Simulation summary

crystal & space group & case & functional & result \\
\hline
Mo$_2$S$_6$W & Cm & neutral sulfur monovacancy (site 4 of 6), 27-atom supercell & PBE+D3(BJ) & theoretical widest gap in the density of states around E$_F$ 0.410 eV; theoretical E$_{LUMO}$ − E$_{HOMO}$ 0.410 eV \\
HInO$_2$ (100) surface & Pmn2$_1$ & thickness t = 9.9 Å & PBEsol & electron affinity (EA) 4.8 eV \\